Simulation summary

Task: estimate the r2SCAN with HSE06 band edges result for Ta on the Zn site in MgZnO₂ (Pmc2₁, orthorhombic) (ordered alloy, at the chemical-potential limit that minimizes the defect formation energy, μ_Ta = -3.13 eV and μ_Zn = 0 eV referenced to the elements) (remark: a lower state may be missing; the host itself is unstable; the chemical potentials are unsure; an unsure finite-size correction; not checked against measurements).
Answer: defect formation energy of the +3 charge state for EF at the valence band edge -5.82 eV, defect formation energy of the +2 charge state for EF at the valence band edge -2.51 eV and energy of defect formation with the Fermi level at the gap centre -0.02 eV

Q: What does HSE06 hybrid DFT give for Pb on the C site in silicon carbodiimide nitride (Aea2, orthorhombic) (each chemical potential set to the energy per atom of the pure element) (remark: not checked against measurements)?
A: The defect formation energy of the -3 charge state for EF at the valence band edge is 17.23 eV.

Q: What does r2SCAN with HSE06 band edges give for Au on the Li site in LiNbO3-type lithium tantalate (at the chemical-potential limit giving the lowest formation energy, Δμ(Au) = 0 eV, Δμ(Li) = -3.31 eV (elemental references)) (remark: not checked against measurements)?
A: The defect formation energy of the +3 charge state for EF at the valence band edge is -3.90 eV, the defect formation energy of the +2 charge state for EF at the valence band edge is -1.89 eV, the defect formation energy of the +1 charge state for EF at the valence band edge is 0.45 eV, the defect formation energy of the 0 charge state for EF at the valence band edge is 2.61 eV and the energy of defect formation with the Fermi level at the gap centre is 2.61 eV.

Q: What does r2SCAN+rVV10 with HSE06 band edges give for Zr on Bi's site in rhombohedral Bi2Te3 (R-3m) (in the growth that favours it most, with chemical potentials relative to the elements of -2.29 eV for Zr and 0 eV for Bi) (remark: not checked against measurements)?
A: The defect formation energy of the +1 charge state for EF at the valence band edge is -0.10 eV and the energy of defect formation with the Fermi level at the gap centre is 0.32 eV.

Task: estimate the r2SCAN with HSE06 band edges result for Br on O's site in WO3 (P21/c) (on the 4e site with 2 W neighbours at a mean 1.97 Å, in the growth that favours it most, with chemical potentials relative to the elements of -1.08 eV for Br and -2.3 eV for O) (remark: an unsure finite-size correction; not checked against measurements).
Answer: defect formation energy of the +5 charge state for EF at the valence band edge -5.50 eV

Q: What does r2SCAN+rVV10 with HSE06 band edges give for Cu on the Bi site in rhombohedral bismuth(III) selenide (at the chemical-potential limit giving the lowest formation energy, Δμ(Cu) = -0.31 eV, Δμ(Bi) = -0.99 eV (elemental references)) (remark: not checked against measurements)?
A: The defect formation energy of the -2 charge state for EF at the valence band edge is 1.54 eV and the energy of defect formation with the Fermi level at the gap centre is 0.73 eV.

Task: estimate the r2SCAN with HSE06 band edges result for Nb on the Ga site in CuAu-ordered GaAlAs₂ (ordered alloy, at the chemical-potential limit that minimizes the defect formation energy, μ_Nb = -1.35 eV and μ_Ga = -0.67 eV referenced to the elements) (remark: not checked against measurements).
Answer: defect formation energy of the +2 charge state for EF at the valence band edge 1.75 eV, defect formation energy of the +1 charge state for EF at the valence band edge 1.84 eV, defect formation energy of the 0 charge state for EF at the valence band edge 2.41 eV, defect formation energy of the -2 charge state for EF at the valence band edge 6.51 eV and energy of defect formation with the Fermi level at the gap centre 2.41 eV

Task: estimate the r2SCAN+rVV10 with HSE06 band edges result for Sn on the Sb site in Al₂SbAs (P4̄m2, tetragonal) (ordered alloy, at the chemical-potential limit that minimizes the defect formation energy, μ_Sn = 0 eV and μ_Sb = -0.48 eV referenced to the elements) (remark: not converged with the cell's size; not checked against measurements).
Answer: defect formation energy of the +1 charge state for EF at the valence band edge 0.92 eV

Task: estimate the HSE06 hybrid DFT result for Fe on the Li site in ferroelectric LN (each chemical potential set to the energy per atom of the pure element) (remark: an unsure finite-size correction; a hybrid suits this metal reservoir poorly; not checked against measurements).
Answer: defect formation energy of the +7 charge state for EF at the valence band edge -9.07 eV

Task: estimate the r2SCAN with HSE06 band edges result for C on O's site in cubic SrTiO3 (Pm-3m) (in the growth that favours it most, with chemical potentials relative to the elements of 0 eV for C and -4.55 eV for O) (remark: not checked against measurements).
Answer: defect formation energy of the +2 charge state for EF at the valence band edge -1.64 eV and defect formation energy of the +1 charge state for EF at the valence band edge 0.83 eV

Task: estimate the r2SCAN with HSE06 band edges result for interstitial W in 3C-SiC (F-43m) (in the growth that favours it most, with chemical potentials relative to the elements of -0.15 eV for W) (remark: a lower state may be missing; the defect may not keep this charge in a larger cell; an unsure finite-size correction; not checked against measurements).
Answer: defect formation energy of the +5 charge state for EF at the valence band edge 7.58 eV

Q: What does r2SCAN with HSE06 band edges give for interstitial Pd in HfZrO4 (Cmmm) (in the growth that favours it most, with chemical potentials relative to the elements of 0 eV for Pd) (remark: a lower state may be missing; an unsure finite-size correction; not checked against measurements)?
A: The defect formation energy of the +4 charge state for EF at the valence band edge is -4.75 eV.

Q: What does r2SCAN+rVV10 with HSE06 band edges + a polaron self-interaction correction give for Ba on the Zn site in MgZnSe₂ (P4̄m2, tetragonal) (ordered alloy, at the chemical-potential limit that minimizes the defect formation energy, μ_Ba = -3.17 eV and μ_Zn = 0 eV referenced to the elements) (remark: not converged with the cell's size; not checked against measurements)?
A: The defect formation energy of the +1 charge state for EF at the valence band edge is 1.41 eV.

Q: What does r2SCAN with HSE06 band edges give for Mn on Ga's site in Ga3AlP4 (P-43m) (an ordered alloy, in the growth that favours it most, with chemical potentials relative to the elements of -1.01 eV for Mn and -0.84 eV for Ga) (remark: not checked against measurements)?
A: The defect formation energy of the +1 charge state for EF at the valence band edge is 0.91 eV, the defect formation energy of the 0 charge state for EF at the valence band edge is 1.15 eV, the defect formation energy of the -1 charge state for EF at the valence band edge is 1.82 eV and the energy of defect formation with the Fermi level at the gap centre is 0.68 eV.

Q: What does r2SCAN with HSE06 band edges give for Ta at an interstitial site in InAlP₂ (P4̄m2, tetragonal) (optimal growth conditions for doping, Ta at -1.29 eV on a chemical-potential scale where the pure element is 0) (remark: a lower state may be missing; not checked against measurements)?
A: The defect formation energy of the +2 charge state for EF at the valence band edge is 2.89 eV, the defect formation energy of the +1 charge state for EF at the valence band edge is 4.01 eV, the defect formation energy of the 0 charge state for EF at the valence band edge is 5.71 eV, the defect formation energy of the -1 charge state for EF at the valence band edge is 7.89 eV and the energy of defect formation with the Fermi level at the gap centre is 5.15 eV.

Q: What does HSE06 hybrid DFT give for Ru at an interstitial site in rhombohedral BTO (each chemical potential set to the energy per atom of the pure element) (remark: a lower state may be missing; a hybrid suits this metal reservoir poorly; not checked against measurements)?
A: The defect formation energy of the +1 charge state for EF at the valence band edge is 2.29 eV and the defect formation energy of the 0 charge state for EF at the valence band edge is 5.61 eV.